First-principles data

formula  system  functional  remark  ⁷⁵As nuclear quadrupole coupling constant [MHz]  quadrupolar asymmetry parameter η$_{Q}$  N↑ − N↓ in the atom's Voronoi cell [electrons]  s-projected spin magnetization within the atom's PAW sphere [electrons]  d-orbital spin population in the atom's PAW sphere [electrons]
cubic GaAs  H–Mg complex (H$_{\mathrm{i}}$–Mg$_{\mathrm{Ga}}$), charge -1, spin 1/2, about Cs symmetry, nucleus: As with 3 Ga at 2.41 to 2.42 Å, 1 H at 2.55 Å and 1 Mg at 2.55 Å, 2.55 Å from the atom with the most spin  HSE06  this charge is never the stable one; not fully relaxed  -99.9  0.01  0.015  0.006  0.003